Simulation summary

With r²SCAN, we obtain for SrPd<sub>3</sub>Bi<sub>2</sub> [C2/m, No. 12] a magnetization M of 0.00 μB per atom.
Calculations on the (111) facet of Ta<sub>4</sub>Ni<sub>2</sub>C [Fd-3m, No. 227] with r²SCAN yield a r²SCAN ΔE<sub>ads</sub>(H) of -1.084 eV.
Calculations on LuBi2O4I [P4/mmm] with HSE yield a calculated E<sub>g</sub> of 2.22 eV.
With r²SCAN, we obtain for TiOF (titanium(III) oxyfluoride) [P4/mmm, No. 123] a bulk modulus B<sub>0</sub> of 202 GPa.